Computed values

Q: What does rev-vdW-DF2//r2SCAN+rVV10 give for the reaction NH3 → NH2* + H* (dissociative adsorption) on pristine GaAs(110) surface (1.35 nm² simulation cell) (remark: r2SCAN+rVV10 missed its lab check on barriers)?
A: The ΔE‡ (from the adsorbed state) is 2.00 eV, the saddle-point energy relative to the separated reactants is 0.86 eV and the ΔE‡_rev is 0.49 eV.

Task: estimate the HSE06-D3(BJ)//r2SCAN+rVV10 result for the ligand transfer F* + Zn(C2H5)2 → C2H5* + ZnF(C2H5), which hands C2H5 to a top Al atom (originally bonded to 3 O and 3 F) on fluorinated α-phase Al2O3(0001) with 15.3 F per square nanometre (in-plane supercell area: 1.37 nm2) (remark: r2SCAN+rVV10 missed its lab check on barriers).
Answer: barrier height measured from the adsorbed state 1.81 eV, transition-state energy vs. reactants at infinite separation 1.29 eV, reverse activation barrier relative to the adsorbed products 0.30 eV and highest overall barrier between any state and a later state, with the desorption step counted 2.35 eV

Task: estimate the rev-vdW-DF2//r2SCAN+rVV10 result for the reaction O-SiH(OH)2* + H2O → O-Si(OH)3* + H2 (co-reactant's ligand exchange; following O-H* + SiH(NMe2)3 → O-SiH(NMe2)2* + HNMe2 and then O-SiH(NMe2)2* + H2O → O-SiH(NMe2)(OH)* + HNMe2 and then O-SiH(NMe2)(OH)* + H2O → O-SiH(OH)2* + HNMe2; the grafted Si is bonded to one O of the surface) on hydroxylated α-cristobalite SiO2(101) (single silanols, 4.9 OH/nm²) (computational cell spanning 1.63 nm^2) (remark: r2SCAN+rVV10 missed its lab check on barriers; a higher saddle may lie on the way).
Answer: intrinsic activation energy (adsorbed state to transition state) 1.74 eV, relative energy of the TS (separated reactants = 0) 1.03 eV and activation barrier for the reverse reaction, starting from the adsorbed products 1.96 eV

Q: What does HSE06-D3(BJ)//r2SCAN+rVV10 give for the reaction O-H* + Si2Cl6 → O-Si(SiCl3)Cl2* + HCl (first ligand exchange; SiCl3 = trichlorosilyl) on 4H-SiC(0001) with 1 ML OH (one per top Si) (computational cell spanning 0.98 nm^2) (remark: r2SCAN+rVV10 missed its lab check on barriers; on the hexagonally stacked one of this polytype's two terraces)?
A: The intrinsic activation energy (adsorbed state to transition state) is 1.75 eV, the relative energy of the TS (separated reactants = 0) is 1.13 eV, the activation barrier for the reverse reaction, starting from the adsorbed products is 1.63 eV and the overall barrier height including desorption, max(Ej − Ei) over all states i and later states j is 1.75 eV.

Task: estimate the HSE06-D3(BJ)//r2SCAN+rVV10 result for the etch step CCl4(g) → CCl3 (on 2 Ni) + Cl (on 1 Ni), where the CCl3 is held only through its Cl, with no bond from its C to the surface (CCl4 breaking its C-Cl bond) on pristine NiO(100) surface (in-plane supercell area: 1.38 nm2) (remark: not checked against measurements; a spin crossing wasn't calculated; no Hubbard U).
Answer: barrier height measured from the adsorbed state 1.46 eV, transition-state energy vs. reactants at infinite separation 0.74 eV, activation barrier in the reverse direction 0.21 eV and overall energy barrier (largest energy rise from any state to any later state) 1.46 eV

Task: estimate the ωB97M-V//r2SCAN+rVV10 result for the etch step *OH + *OH → *O + H2O(g) (H2O forming from OH and a neighbouring OH; once the site has reacted with 2 HCl) on bare monoclinic ZrO2(-111) (1.33 nm² cell) (remark: not checked against measurements; the initial surface may have a lower form).
Answer: ΔE‡ 1.65 eV and reverse activation barrier relative to the adsorbed products 0.74 eV

Q: What does rev-vdW-DF2//r2SCAN+rVV10 give for the reaction MeOH → OMe* + H* (dissociative adsorption) on bare monoclinic HfO2(-111) (1.31 nm² cell) (remark: r2SCAN+rVV10 missed its lab check on barriers)?
A: The intrinsic activation energy (adsorbed state to transition state) is 0.19 eV, the relative energy of the TS (separated reactants = 0) is -1.21 eV and the barrier ΔE‡ to the back reaction is 0.21 eV.

Task: estimate the rev-vdW-DF2//r2SCAN+rVV10 result for the reaction Ti(NMe2)4 → Ti(NMe2)3* + NMe2* (dissociative adsorption) on bare Re(0001) surface (1.05 nm² simulation cell) (remark: r2SCAN+rVV10 missed its lab check on barriers).
Answer: ΔE‡ (from the adsorbed state) 0.77 eV, saddle-point energy relative to the separated reactants -2.24 eV, ΔE‡_rev 0.24 eV and overall activation energy, largest rise from any state to a later one 0.77 eV

Task: estimate the r2SCAN+rVV10 result for the etch step *Pd + *Br → PdBr(g) (the Pd is an adatom, and takes Br from the terrace) on (111) surface of palladium carrying 1.0 Br per nm² on the terrace (in-plane supercell area: 1.05 nm2) (remark: not checked against measurements; a higher saddle may lie on the way; r2SCAN+rVV10's magnetism here may be an artefact).
Answer: ΔE‡ 0.14 eV and reverse activation barrier relative to the adsorbed products 0.13 eV

Task: estimate the RPBE//r2SCAN+rVV10 result for the etch step (*Ge)2GeBr2 → the surface without it + GeBr2(g) (GeBr2 leaving; once the site has reacted with 1 HBr) on bromine-terminated germanium (111) with one Ge-Br bond per top-layer atom (lateral cell size: 1.25 nm²) (remark: r2SCAN+rVV10 missed its lab check on barriers; includes the relief of any strain from the step before; includes the strain of a crowded layer).
Answer: kinetic barrier -0.36 eV, Ea,rev (from adsorbed products) 1.43 eV and maximum energy increase from any state to any later state along the reaction path, counting desorption 0.00 eV

Task: estimate the r2SCAN+rVV10 result for the reaction N2H4 → NHNH2* + H* (dissociative adsorption) on pristine InP(110) surface (1.47 nm² simulation cell) (remark: this method missed its lab check on barriers).
Answer: ΔE‡ (from the adsorbed state) 1.52 eV, saddle-point energy relative to the separated reactants 0.16 eV and ΔE‡_rev 0.86 eV

Q: What does RPBE//r2SCAN+rVV10 give for the ligand transfer F* + Ga(CH3)3 → CH3* + GaF(CH3)2, which hands CH3 to a top Mg atom (originally bonded to 5 F) on MgF2(110) surface (in-plane supercell area: 1.58 nm2) (remark: r2SCAN+rVV10 missed its lab check on barriers; a lower path may exist; no saddle was found; the ligand ends on another atom)?
A: The barrier height measured from the adsorbed state is 1.45 eV.

Q: What does rev-vdW-DF2//r2SCAN+rVV10 give for the etch step (*Si)(*SiH)2Si• + C2F6(g) → (*Si)(*SiH)2SiF + CF3(CF2)(g) (the dangling bond taking F from C2F6) on Si(110), with one H on each top Si atom (1.25 nm² cell) (remark: r2SCAN+rVV10 missed its lab check on barriers; semilocal DFT tends to lower or remove radicals' barriers)?
A: The barrier height ΔE‡ above the adsorbed pre-reaction complex is 0.87 eV, the relative TS energy (separated reactants = 0) is 0.70 eV, the Ea,rev (from adsorbed products) is 1.34 eV and the maximum energy increase from any state to any later state along the reaction path, counting desorption is 0.87 eV.

Task: estimate the HSE06-D3(BJ)//r2SCAN+rVV10 result for the reaction H(g) + F* → HF(g) (abstraction by a radical) at a surface C atom on otherwise H-passivated C(111) diamond surface (neighbouring C site occupied by H, cell area 0.88 nm²) (remark: r2SCAN+rVV10 missed its lab check on barriers).
Answer: ΔE‡ (from the adsorbed state) 0.92 eV, saddle-point energy relative to the separated reactants 0.90 eV, Ea,rev (from adsorbed products) 1.81 eV and energetic span δE, max(Ej − Ei) with state j after state i, desorption included 0.92 eV

Task: estimate the r2SCAN+rVV10 result for the reaction N-Ta(NMe2)4* + N → N-Ta(NMe2)3(NMeCH2)* + NH (hydrogen abstraction by a radical; following N-H* + Ta(NMe2)5 → N-Ta(NMe2)4* + HNMe2; the grafted Ta is bonded to one N of the surface) on θ-TaN(0001) capped by a complete NH layer in place of the next N plane (0.89 nm² simulation cell) (remark: not checked against measurements).
Answer: ΔE‡ (from the adsorbed state) 0.58 eV and Ea,rev (from adsorbed products) 1.04 eV

Q: What does rev-vdW-DF2//r2SCAN+rVV10 give for the etch step (*Ge)(*Si)GeF2 + HF(g) + H2O(g) → (*Ge)GeF3 + *SiH + H2O(g) (HF breaking the Ge-Si back bond, with H2O as the proton's relay; once the site has reacted with 1 HF) on hydrogen-passivated Si0.5Ge0.5(100)-2×1 surface with a single H bonded to every dimer atom (at the Ge whose 2.39 Å bond ruptures, initially bound to F at 1.75 and 1.77 Å, Si at 2.39 Å and Ge at 2.43 Å, lateral cell area 1.22 nm²) (remark: r2SCAN+rVV10 missed its lab check on barriers; a lower path may exist; one random arrangement of the alloy)?
A: The barrier height ΔE‡ above the adsorbed pre-reaction complex is 1.80 eV, the relative TS energy (separated reactants = 0) is 0.84 eV and the Ea,rev (from adsorbed products) is 1.27 eV.